At the r2SCAN+rVV10 level, PSCl2F (space group No. 62) shows a mean atomic volume of 25.5 Å3/atom.